Calculated properties

O3 Sn1 Sr1 (R3̄, rhombohedral), under uniaxial strain of -3% in the [0001] direction, other dimensions fixed by DFT-PBEsol => E(ε) − E(0) 6.718 meV per atom, uniaxial stress (+ tensile, − compressive) -4.729 GPa
BaPb3 (R-3m), -2% uniaxial strain along [0001] by PET-MAD-S 1.6 (machine-learned potential) => E(ε) − E(0) 1.940 meV per atom, uniaxial stress (+ tensile, − compressive) -0.928 GPa
Sn4S3Se (Imm2), -1% uniaxial strain along [100] by rev-vdW-DF2 => E(ε) − E(0) 0.556 meV per atom, uniaxial stress (+ tensile, − compressive) -0.672 GPa
SnGeSe2, sheet, +1.2% biaxial strain in its plane by PW91 => E(ε) − E(0) 1.902 meV per atom, avg. in-plane σ2D (tension > 0) 0.557 N/m